Relaxed structures from a DFT study of these cases:
- F on N's site with added H near the interface of SiO2 on the polar faces of GaN
- F on N's site near the interface of SiO2 on the polar faces of GaN

They can include metastable forms and reference structures, such as a clean host or a free molecule. Learned potentials proposed many of the starting structures, and made any amorphous part.

A periodic cell (FGa79H6N74O73Si33), relaxed in r2SCAN:
266
Lattice="11.4786 0 0 -0.4415 11.4701 0 0.483 -0.349 25.1699" pbc="T T T"
N 2.306 8.857 0.428
N 8.463 7.215 0.5
N 4.596 11.122 0.594
N 9.388 4.191 0.686
N 6.252 4.892 0.734
N 3.224 5.742 0.705
N 0.128 6.489 0.692
N 5.409 8.023 0.666
N 1.894 0.474 0.839
N 1.02 3.475 0.834
N 10.718 9.582 0.803
N 7.727 10.377 0.826
N 10.325 1.195 0.886
N 7.197 1.933 0.872
N 4.11 2.732 0.957
Ga 8.019 5.441 1.247
Ga 10.272 7.751 1.219
Ga 4.074 9.357 1.211
Ga 3.722 0.892 1.347
Ga 11.136 4.75 1.336
Ga 1.885 7.071 1.26
Ga 7.192 8.573 1.291
Ga 1.036 10.102 1.31
Ga 6.758 0.125 1.377
Ga 8.979 2.43 1.404
Ga 2.766 4.007 1.437
Ga 4.997 6.216 1.353
Ga 0.569 1.715 1.495
Ga 5.881 3.191 1.503
Ga 9.461 10.899 1.481
N 8.067 5.507 3.248
N 1.902 7.051 3.247
N 10.282 7.794 3.203
N 7.177 8.565 3.238
N 4.093 9.322 3.214
N 6.75 0.131 3.335
N 3.682 0.898 3.327
N 11.166 4.733 3.292
N 4.983 6.267 3.295
N 1.032 10.082 3.273
N 0.586 1.69 3.416
N 8.951 2.427 3.355
N 5.867 3.192 3.417
N 2.77 3.986 3.369
N 9.423 10.851 3.404
Ga 8.525 7.318 3.837
Ga 9.406 4.219 3.894
Ga 6.296 4.997 3.932
Ga 0.123 6.528 3.902
Ga 5.417 8.056 3.914
Ga 2.352 8.82 3.93
Ga 10.754 9.554 3.937
Ga 1.916 0.387 3.965
Ga 10.292 1.175 4.019
Ga 7.192 1.907 4
Ga 4.085 2.684 4.003
Ga 1.004 3.484 4.006
Ga 3.22 5.778 3.956
Ga 7.638 10.331 3.959
Ga 4.544 11.084 3.958
N 9.396 4.216 5.845
N 8.532 7.356 5.778
N 1.9 0.389 5.918
N 7.174 1.917 5.935
N 0.992 3.473 5.941
N 6.312 4.998 5.902
N 3.248 5.761 5.904
N 0.123 6.517 5.884
N 5.438 8.04 5.891
N 2.356 8.822 5.894
N 10.762 9.572 5.891
N 7.642 10.335 5.917
N 4.547 11.084 5.923
N 10.288 1.171 5.965
N 4.082 2.698 5.95
Ga 8.097 5.548 6.2
Ga 8.933 2.45 6.54
Ga 1.914 7.029 6.517
Ga 10.285 7.81 6.532
Ga 7.198 8.556 6.542
Ga 9.424 10.827 6.547
Ga 6.755 0.13 6.567
Ga 3.658 0.894 6.563
Ga 0.596 1.677 6.575
Ga 5.862 3.21 6.577
Ga 2.752 3.993 6.572
Ga 11.13 4.728 6.57
Ga 5.006 6.263 6.605
Ga 4.122 9.3 6.578
Ga 1.03 10.086 6.576
F 8.65 5.958 7.978
N 1.943 7.013 8.444
N 6.759 0.113 8.524
N 3.644 0.88 8.512
N 0.603 1.664 8.533
N 8.9 2.427 8.466
N 5.81 3.179 8.507
N 2.698 3.997 8.512
N 11.044 4.695 8.52
N 10.325 7.858 8.499
N 7.213 8.548 8.519
N 9.444 10.811 8.5
N 5.069 6.203 8.564
N 4.149 9.274 8.552
N 1.05 10.094 8.553
Ga 10.265 1.177 9.031
Ga 0.157 6.496 9.015
Ga 7.138 1.925 9.144
Ga 4.035 2.712 9.083
Ga 2.348 8.769 9.146
Ga 4.542 11.103 9.13
Ga 1.915 0.397 9.236
Ga 0.937 3.467 9.201
Ga 9.188 4.196 9.231
Ga 3.262 5.741 9.193
Ga 5.484 7.97 9.222
Ga 10.793 9.58 9.225
Ga 7.677 10.351 9.17
Ga 6.442 4.885 9.339
Ga 8.596 7.468 9.263
N 10.229 1.17 10.911
N 0.23 6.502 10.88
N 3.984 2.73 10.969
N 7.117 1.931 11.097
N 3.233 5.749 11.116
N 2.379 8.783 11.095
N 7.745 10.341 11.12
N 4.534 11.126 11.114
N 0.906 3.418 11.228
N 9.37 4.176 11.172
N 8.528 7.25 11.183
N 5.496 8.02 11.242
N 1.923 0.391 11.295
N 10.8 9.477 11.262
N 6.177 4.908 11.397
Ga 4.138 9.313 11.484
Ga 11.115 4.83 11.64
Ga 6.798 0.134 11.711
Ga 0.434 1.567 11.712
Ga 8.909 2.381 11.711
Ga 10.376 7.58 11.714
Ga 9.541 10.891 11.699
Ga 3.743 1.02 11.752
Ga 5.707 3.085 11.786
Ga 2.726 3.98 11.806
Ga 7.993 5.414 11.801
Ga 1.904 6.982 11.791
Ga 7.267 8.598 11.908
Ga 1.105 10.02 11.926
Ga 4.904 6.239 12.015
O 10.647 6.079 13.086
O 10.937 0.302 13.211
O 4.869 2 13.237
H 2.743 3.938 13.333
H 1.699 6.935 13.302
O 6.207 11.259 13.448
O 8.891 1.939 13.467
O 8.183 5.384 13.597
O 7.433 8.909 13.698
O 1.467 9.76 13.673
O 4.769 6.442 13.831
Si 9.806 0.898 14.284
Si 9.616 5.602 14.267
Si 7.076 10.323 14.423
Si 4.954 2.404 14.834
O 8.491 11.09 14.795
O 6.042 3.632 14.884
O 10.142 4.237 14.937
O 3.092 8.07 15.01
Si 2.365 9.51 14.971
O 3.551 10.634 14.96
Si 3.903 6.682 15.169
O 9.651 6.817 15.337
O 3.504 2.885 15.361
O 2.819 5.465 15.352
O 10.568 1.671 15.483
O 0.974 3.489 15.689
O 6.092 10.204 15.721
O 5.45 1.183 15.76
Si 10.882 3.202 15.932
Si 2.487 4.001 15.951
Si 4.74 11.063 15.984
O 7.365 5.839 16.06
Si 6.764 4.313 16.174
O 1.504 9.66 16.317
Si 8.516 6.939 16.468
O 4.771 6.788 16.577
O 7.89 3.289 16.709
O 8.171 8.516 16.673
O 10.467 9.896 16.862
O 5.609 4.436 17.312
O 10.337 3.365 17.468
O 2.61 4.082 17.539
Si 0.461 9.628 17.519
Si 8.993 9.658 17.498
O 4.226 10.8 17.494
O 8.06 10.967 17.692
Si 5.255 5.923 17.881
O 9.104 6.476 17.903
Si 8.81 3.201 18.05
O 0.512 8.189 18.288
O 0.861 10.819 18.561
O 6.584 6.416 18.718
O 8.575 1.814 18.828
Si 2.72 4.859 18.932
O 4.046 5.798 18.941
Si 4.851 -0.162 19.021
Si 7.98 0.324 19.001
O 9.364 9.212 19.02
O 8.343 4.353 19.102
Si 8.119 5.962 19.085
O 6.389 0.311 19.158
O 1.435 5.812 19.182
O 3.945 1.166 19.267
Si 0.977 7.314 19.575
O 2.854 3.662 19.99
O 4.005 10.064 20.006
Si 1.162 -0.134 20.097
O 2.261 8.048 20.227
O 1.623 1.4 20.332
Si 3.1 2.102 20.3
O 8.114 11.081 20.347
Si 9.404 10.113 20.375
O 8.586 6.61 20.482
O 10.663 11.113 20.527
O 11.22 7.155 20.635
Si 2.856 9.377 20.935
O 1.654 10.451 21.069
Si 9.763 7.37 21.296
O 9.45 8.95 21.483
O 3.971 2.194 21.657
O 5.352 0.035 22.32
O 3.25 8.928 22.454
Si 4.843 1.476 22.792
O 9.678 6.761 22.824
O 5.736 8.957 23.383
O 4.927 4.465 23.498
O 11.073 4.587 23.521
O 2.335 5.037 23.54
O 1.129 7.65 23.492
O 6.063 2.236 23.555
O 9.787 2.226 23.605
O 8.374 4.415 23.619
O 6.981 6.561 23.64
O 1.134 1.19 23.711
O 7.792 -0.246 23.778
O 4.28 6.906 23.782
O 8.318 8.637 23.831
Si 2.298 8.702 23.767
Ga 5.605 10.696 23.765
O 9.919 10.653 23.799
O 3.711 1.04 23.941
Ga 6.614 4.003 23.95
Ga 0.772 5.899 23.902
Si 8.535 7.052 23.931
O 1.656 10.202 23.867
Si 9.802 3.767 24.029
Ga 10.871 0.891 24.081
Si 3.782 5.379 24.076
Si 5.739 7.558 24.066
Si 2.324 0.283 24.247
Si 8.452 10.177 24.224
H 7.643 1.545 25.016
H 1.521 3.067 24.98
H 11.149 9.364 24.957
H 4.658 2.406 25.111

A periodic cell (FGa79H6N74O73Si33), relaxed in r2SCAN:
266
Lattice="11.4786 0 0 -0.4415 11.4701 0 0.483 -0.349 25.1699" pbc="T T T"
N 2.319 8.878 0.429
N 8.474 7.239 0.503
N 4.608 11.15 0.605
N 9.397 4.217 0.696
N 6.266 4.914 0.742
N 3.241 5.762 0.72
N 0.138 6.509 0.711
N 5.42 8.04 0.683
N 1.907 0.5 0.842
N 10.728 9.607 0.806
N 7.733 10.399 0.833
N 10.326 1.229 0.903
N 7.211 1.967 0.903
N 1.027 3.503 0.851
N 4.133 2.758 0.975
Ga 10.278 7.776 1.229
Ga 4.087 9.381 1.215
Ga 8.03 5.467 1.265
Ga 1.899 7.092 1.263
Ga 7.207 8.591 1.307
Ga 1.049 10.125 1.306
Ga 6.772 0.155 1.386
Ga 3.735 0.92 1.356
Ga 8.991 2.472 1.445
Ga 2.779 4.027 1.443
Ga 11.135 4.772 1.364
Ga 5.017 6.231 1.379
Ga 0.578 1.738 1.497
Ga 5.899 3.231 1.544
Ga 9.469 10.927 1.483
N 8.078 5.538 3.248
N 1.921 7.073 3.248
N 10.287 7.816 3.208
N 4.106 9.349 3.216
N 6.762 0.166 3.345
N 3.696 0.926 3.336
N 11.156 4.752 3.323
N 5.011 6.279 3.324
N 7.191 8.585 3.25
N 1.044 10.105 3.267
N 0.596 1.71 3.418
N 8.963 2.481 3.4
N 2.78 4.007 3.377
N 9.432 10.884 3.406
N 5.888 3.24 3.46
Ga 0.137 6.552 3.889
Ga 8.531 7.321 3.881
Ga 5.428 8.078 3.914
Ga 2.363 8.845 3.923
Ga 10.762 9.579 3.924
Ga 1.926 0.409 3.96
Ga 10.3 1.208 4.023
Ga 7.203 1.94 4.024
Ga 4.102 2.714 4.011
Ga 1.011 3.505 4.001
Ga 9.38 4.29 3.986
Ga 6.359 5.042 4.023
Ga 3.239 5.797 3.955
Ga 7.647 10.355 3.955
Ga 4.559 11.109 3.958
N 8.55 7.4 5.796
N 1.91 0.407 5.915
N 1.009 3.483 5.937
N 9.368 4.301 5.944
N 3.258 5.776 5.908
N 0.149 6.537 5.865
N 5.435 8.062 5.89
N 2.365 8.845 5.889
N 10.778 9.606 5.873
N 7.642 10.375 5.908
N 4.559 11.106 5.925
N 10.295 1.199 5.971
N 7.183 1.952 5.966
N 4.098 2.717 5.963
N 6.383 5.05 5.987
Ga 3.666 0.908 6.549
Ga 8.948 2.496 6.543
Ga 11.15 4.751 6.526
Ga 1.923 7.051 6.494
Ga 10.307 7.837 6.49
Ga 7.199 8.592 6.525
Ga 9.426 10.843 6.523
Ga 6.765 0.16 6.572
Ga 0.604 1.69 6.567
Ga 5.879 3.262 6.579
Ga 2.765 4.008 6.561
Ga 5.021 6.279 6.584
Ga 4.127 9.321 6.568
Ga 1.036 10.103 6.565
Ga 8.146 5.697 6.709
N 1.924 7.036 8.426
N 10.319 7.819 8.443
N 6.765 0.135 8.532
N 3.627 0.85 8.504
N 0.61 1.655 8.534
N 8.933 2.392 8.477
N 5.769 3.159 8.527
N 2.721 3.996 8.512
N 11.151 4.692 8.486
N 7.186 8.573 8.491
N 4.134 9.287 8.546
N 1.024 10.08 8.545
N 9.441 10.784 8.476
N 4.983 6.247 8.567
Ga 8.512 7.179 8.915
Ga 10.282 1.112 9.02
Ga 0.152 6.517 8.993
Ga 3.995 2.648 9.078
Ga 2.338 8.784 9.137
Ga 4.551 11.103 9.121
Ga 1.899 0.364 9.231
Ga 7.152 1.937 9.157
Ga 1.003 3.435 9.208
F 7.772 4.772 9.233
Ga 3.171 5.775 9.19
Ga 5.483 8.009 9.208
Ga 10.755 9.529 9.191
Ga 7.68 10.322 9.151
Ga 9.545 4.011 9.255
Ga 5.905 4.831 9.446
N 10.233 1.143 10.903
N 0.225 6.484 10.859
N 3.977 2.707 10.969
N 8.483 7.179 11.024
N 7.12 1.927 11.109
N 3.216 5.739 11.114
N 2.37 8.769 11.089
N 7.743 10.325 11.098
N 4.532 11.116 11.107
N 0.916 3.396 11.237
N 9.417 4.132 11.158
N 5.478 8.009 11.229
N 10.778 9.443 11.231
N 1.914 0.361 11.29
N 6.132 4.894 11.384
Ga 4.129 9.307 11.479
Ga 10.3 7.548 11.587
Ga 6.802 0.108 11.695
Ga 3.728 0.989 11.747
Ga 0.431 1.535 11.718
Ga 8.919 2.351 11.719
Ga 11.143 4.822 11.669
Ga 8.004 5.398 11.726
Ga 9.533 10.86 11.681
Ga 5.697 3.04 11.819
Ga 2.73 3.966 11.813
Ga 1.878 6.979 11.79
Ga 7.291 8.549 11.823
Ga 1.078 9.986 11.916
Ga 4.876 6.259 12.033
O 10.62 6.05 13.059
O 10.945 0.274 13.198
O 4.854 1.974 13.241
H 2.778 3.938 13.338
H 1.685 6.903 13.301
O 6.212 11.245 13.434
O 8.894 1.902 13.467
O 8.161 5.318 13.53
O 7.431 8.876 13.629
O 1.458 9.736 13.66
O 4.762 6.424 13.842
Si 9.583 5.56 14.227
Si 9.809 0.855 14.277
Si 7.077 10.276 14.381
Si 4.941 2.371 14.841
O 8.496 11.038 14.767
O 6.024 3.603 14.876
O 10.118 4.2 14.906
O 3.549 10.6 14.944
O 3.067 8.04 15.011
Si 2.352 9.487 14.962
Si 3.887 6.661 15.178
O 2.814 5.433 15.348
O 9.611 6.779 15.292
O 3.489 2.848 15.366
O 10.564 1.636 15.476
O 0.958 3.47 15.664
O 6.09 10.154 15.681
O 5.449 1.145 15.75
Si 10.867 3.175 15.91
Si 2.472 3.971 15.947
O 7.338 5.817 16.026
Si 4.745 11.021 15.965
Si 6.746 4.291 16.163
O 1.491 9.652 16.305
Si 8.495 6.913 16.439
O 4.754 6.77 16.583
O 8.164 8.492 16.646
O 7.877 3.275 16.696
O 10.455 9.88 16.852
O 5.592 4.413 17.301
O 10.325 3.348 17.445
O 2.586 4.053 17.534
Si 0.451 9.619 17.511
Si 8.977 9.635 17.479
O 4.235 10.762 17.479
O 8.038 10.941 17.67
Si 5.242 5.897 17.882
O 9.086 6.445 17.87
Si 8.802 3.183 18.035
O 0.509 8.184 18.285
O 0.854 10.816 18.544
O 6.577 6.388 18.709
O 8.57 1.791 18.803
Si 2.699 4.834 18.927
O 4.033 5.763 18.939
Si 4.839 -0.176 19.002
Si 7.966 0.304 18.98
O 9.342 9.189 19.002
O 6.375 0.306 19.141
O 8.34 4.332 19.091
Si 8.117 5.941 19.071
O 3.93 1.153 19.235
O 1.419 5.796 19.164
Si 0.976 7.301 19.568
O 2.822 3.637 19.984
O 3.987 10.063 19.999
Si 1.15 -0.158 20.087
O 2.276 8.015 20.21
O 1.63 1.365 20.348
Si 3.1 2.082 20.29
O 8.096 11.06 20.326
Si 9.388 10.098 20.354
O 8.596 6.595 20.459
O 10.643 11.105 20.495
O 11.223 7.151 20.633
Si 2.847 9.354 20.924
O 1.617 10.395 21.051
Si 9.761 7.361 21.288
O 9.443 8.942 21.466
O 3.998 2.191 21.627
O 5.345 0.042 22.339
O 3.251 8.915 22.441
Si 4.853 1.496 22.792
O 9.671 6.767 22.817
O 5.735 8.98 23.409
O 6.077 2.253 23.55
O 4.934 4.477 23.51
O 11.079 4.614 23.531
O 1.13 7.675 23.51
O 9.794 2.253 23.608
O 8.38 4.437 23.628
O 2.345 5.06 23.56
O 6.988 6.585 23.648
O 1.135 1.208 23.723
O 7.802 -0.223 23.786
O 4.292 6.922 23.795
Si 2.311 8.719 23.769
O 8.333 8.66 23.829
Ga 5.616 10.721 23.783
O 9.928 10.678 23.811
O 3.71 1.094 23.942
Ga 0.781 5.92 23.922
Si 8.542 7.073 23.936
O 1.696 10.232 23.86
Si 9.809 3.792 24.04
Ga 6.623 4.018 23.964
Ga 10.87 0.92 24.098
Si 3.795 5.396 24.092
Si 5.747 7.577 24.084
Si 8.461 10.198 24.232
Si 2.337 0.313 24.252
H 7.662 1.593 25.046
H 1.522 3.106 24.997
H 11.155 9.385 24.96
H 4.694 2.433 25.129

A periodic cell (FGa79H6N74O73Si33, charge +2), relaxed in HSE06:
266
Lattice="11.4786 0 0 -0.4415 11.4701 0 0.483 -0.349 25.1699" pbc="T T T"
N 2.308 8.858 0.444
N 8.461 7.211 0.516
N 4.596 11.123 0.611
N 9.385 4.192 0.721
N 3.224 5.744 0.721
N 0.125 6.491 0.719
N 5.412 8.021 0.691
N 6.248 4.891 0.763
N 10.714 9.574 0.828
N 1.894 0.469 0.855
N 10.318 1.195 0.912
N 7.197 1.933 0.904
N 1.016 3.476 0.853
N 7.724 10.363 0.86
N 4.11 2.729 0.971
Ga 8.014 5.441 1.248
Ga 10.261 7.746 1.23
Ga 4.074 9.359 1.206
Ga 3.721 0.89 1.341
Ga 11.134 4.75 1.343
Ga 1.885 7.076 1.252
Ga 7.197 8.559 1.304
Ga 1.034 10.099 1.304
Ga 6.758 0.12 1.375
Ga 8.979 2.432 1.42
Ga 2.768 4.006 1.428
Ga 4.995 6.217 1.357
Ga 0.568 1.71 1.489
Ga 5.878 3.189 1.513
Ga 9.459 10.897 1.486
N 10.261 7.787 3.237
N 4.093 9.325 3.223
N 6.751 0.129 3.349
N 3.679 0.897 3.335
N 11.16 4.732 3.317
N 8.061 5.503 3.285
N 4.979 6.269 3.312
N 1.9 7.055 3.252
N 7.184 8.549 3.275
N 1.025 10.078 3.279
N 0.585 1.685 3.42
N 8.952 2.434 3.389
N 5.865 3.192 3.439
N 2.772 3.986 3.372
N 9.42 10.849 3.42
Ga 1.913 0.382 3.949
Ga 9.4 4.226 3.903
Ga 6.289 4.998 3.926
Ga 3.211 5.78 3.936
Ga 0.126 6.533 3.88
Ga 8.515 7.297 3.877
Ga 5.41 8.061 3.906
Ga 2.35 8.825 3.917
Ga 10.751 9.552 3.929
Ga 4.543 11.085 3.946
Ga 10.295 1.17 4.007
Ga 7.189 1.903 3.994
Ga 4.079 2.681 3.989
Ga 1.009 3.476 3.982
Ga 7.635 10.328 3.953
N 1.895 0.385 5.914
N 7.172 1.922 5.947
N 1.003 3.465 5.925
N 9.393 4.232 5.905
N 6.296 5.003 5.927
N 3.232 5.767 5.899
N 0.128 6.526 5.874
N 8.514 7.303 5.891
N 5.427 8.05 5.899
N 2.352 8.832 5.892
N 10.751 9.56 5.896
N 7.634 10.327 5.926
N 4.546 11.091 5.923
N 10.288 1.165 5.97
N 4.081 2.697 5.956
Ga 8.069 5.514 6.242
Ga 3.65 0.891 6.539
Ga 8.938 2.436 6.512
Ga 5.855 3.21 6.54
Ga 2.754 3.996 6.543
Ga 11.171 4.739 6.504
Ga 1.909 7.047 6.488
Ga 10.289 7.802 6.514
Ga 7.176 8.561 6.549
Ga 9.416 10.818 6.526
Ga 6.75 0.13 6.552
Ga 0.599 1.673 6.551
Ga 4.978 6.283 6.558
Ga 4.109 9.316 6.562
Ga 1.02 10.087 6.559
N 1.916 7.054 8.425
N 6.756 0.147 8.519
N 3.638 0.89 8.499
N 0.605 1.67 8.518
N 8.908 2.45 8.451
N 5.844 3.232 8.505
N 2.724 4.012 8.496
N 11.15 4.721 8.46
N 4.993 6.275 8.541
N 10.264 7.798 8.482
N 7.186 8.551 8.529
N 4.131 9.308 8.547
N 1.018 10.093 8.546
N 9.43 10.796 8.487
F 8.085 5.53 8.579
Ga 10.28 1.144 9.005
Ga 0.16 6.527 9.009
Ga 7.154 1.943 9.146
Ga 4.021 2.694 9.063
Ga 2.335 8.802 9.143
Ga 4.539 11.126 9.126
Ga 1.904 0.393 9.23
Ga 1.001 3.446 9.193
Ga 9.536 4.063 9.183
Ga 3.17 5.786 9.176
Ga 5.448 8.034 9.228
Ga 10.769 9.563 9.216
Ga 7.662 10.372 9.162
Ga 8.57 7.511 9.28
Ga 5.966 4.899 9.382
N 10.221 1.189 10.878
N 3.989 2.759 10.946
N 0.215 6.523 10.868
N 7.116 1.959 11.085
N 9.348 4.213 11.05
N 3.225 5.769 11.096
N 2.368 8.802 11.088
N 7.736 10.365 11.104
N 4.526 11.154 11.105
N 0.884 3.431 11.21
N 8.504 7.276 11.172
N 5.474 8.055 11.236
N 1.92 0.41 11.279
N 6.192 4.947 11.287
N 10.782 9.484 11.252
Ga 4.115 9.351 11.492
Ga 11.114 4.855 11.631
Ga 6.79 0.153 11.701
Ga 3.735 1.045 11.748
Ga 0.421 1.566 11.719
Ga 8.91 2.401 11.674
Ga 10.363 7.595 11.715
Ga 9.531 10.913 11.684
Ga 5.705 3.082 11.79
Ga 2.712 3.998 11.794
Ga 8.01 5.454 11.762
Ga 1.891 7.008 11.787
Ga 7.246 8.638 11.909
Ga 1.094 10.039 11.933
Ga 4.882 6.292 12.006
O 10.597 6.063 13.048
O 10.962 0.358 13.162
O 4.862 2.043 13.216
H 2.735 3.94 13.32
H 1.658 6.922 13.296
O 6.646 -0.174 13.431
O 8.946 2.005 13.426
O 8.178 5.299 13.534
O 7.413 8.948 13.683
O 1.483 9.772 13.663
O 4.792 6.395 13.808
Si 9.83 0.944 14.254
Si 9.582 5.581 14.256
Si 7.077 10.367 14.41
O 8.509 11.128 14.709
Si 4.939 2.422 14.836
O 6.044 3.627 14.879
O 10.142 4.248 14.936
O 3.129 8.062 14.913
Si 2.378 9.492 14.965
O 3.557 10.616 14.969
Si 3.914 6.67 15.147
O 3.486 2.908 15.327
O 2.814 5.472 15.306
O 9.597 6.829 15.273
O 10.59 1.691 15.455
O 5.414 1.188 15.738
O 0.969 3.516 15.68
O 6.112 10.253 15.709
Si 10.886 3.216 15.938
Si 2.48 4.023 15.943
O 7.365 5.827 16.016
Si 4.736 11.07 15.994
Si 6.763 4.307 16.176
O 1.515 9.578 16.306
O 4.77 6.779 16.549
Si 8.501 6.935 16.452
O 7.89 3.289 16.707
O 8.178 8.51 16.672
O 10.488 9.849 16.857
O 5.606 4.441 17.298
O 10.331 3.358 17.461
O 2.617 4.119 17.52
Si 0.478 9.583 17.52
Si 9.016 9.635 17.506
O 4.241 10.798 17.499
O 8.106 10.958 17.686
Si 5.258 5.927 17.869
O 9.104 6.445 17.864
Si 8.807 3.195 18.052
O 0.529 8.155 18.3
O 0.883 10.787 18.54
O 6.598 6.417 18.682
O 8.574 1.807 18.817
Si 2.738 4.857 18.934
O 4.055 5.809 18.929
Si 4.882 -0.188 19.035
Si 8.01 0.307 18.996
O 9.382 9.191 19.023
O 8.343 4.348 19.097
Si 8.127 5.955 19.067
O 6.423 0.264 19.152
O 1.45 5.79 19.215
O 3.993 1.143 19.294
Si 0.988 7.292 19.596
O 2.899 3.64 19.958
O 4.032 10.033 20.008
Si 1.189 -0.15 20.07
O 2.266 8.033 20.244
O 1.645 1.386 20.292
Si 3.122 2.085 20.292
O 8.153 11.079 20.341
Si 9.43 10.1 20.371
O 8.597 6.611 20.454
O 10.697 11.086 20.513
O 11.226 7.141 20.65
Si 2.871 9.363 20.932
O 1.686 10.452 21.051
Si 9.763 7.362 21.289
O 9.457 8.942 21.484
O 3.952 2.191 21.675
O 5.365 0.056 22.335
O 3.248 8.928 22.463
Si 4.834 1.485 22.804
O 9.656 6.753 22.818
O 5.734 8.963 23.418
O 4.938 4.497 23.508
O 1.134 7.648 23.527
O 9.778 2.232 23.648
O 6.037 2.251 23.588
O 11.069 4.592 23.567
O 2.338 5.038 23.57
O 8.374 4.432 23.671
O 6.973 6.562 23.661
O 7.795 -0.245 23.835
O 1.128 1.188 23.754
O 4.272 6.923 23.816
Si 2.303 8.7 23.772
Ga 5.611 10.704 23.764
Ga 0.778 5.899 23.912
Si 8.529 7.043 23.934
O 8.314 8.63 23.858
O 1.657 10.197 23.889
O 9.916 10.645 23.852
O 3.711 1.028 23.958
Ga 6.611 4.009 23.955
Ga 10.861 0.889 24.091
Si 9.8 3.772 24.058
Si 3.785 5.391 24.087
Si 5.739 7.561 24.084
Si 2.323 0.277 24.259
Si 8.449 10.165 24.255
H 7.649 1.548 25.049
H 1.512 3.069 25.001
H 11.141 9.353 24.984
H 4.674 2.397 25.125
